DFT results

At the PBEsol on HSE06 geometries level, C on O's site next to interstitial H in alpha-quartz SiO2 (P3221) (charge 0, spin 1/2, about C1 symmetry, nucleus: O with 2 Si at 1.61 Å, 3.3 Å from the atom with the most spin) shows a ¹⁷O A_iso of -4.84 MHz, an electron–nuclear dipolar coupling constant T for ¹⁷O (A∥ = A_iso + 2T) of -1.23 MHz, an electric quadrupole interaction constant eQV_zz/h of O-17 of -5.18 MHz and a Voronoi spin population of the atom of 0.011 electrons.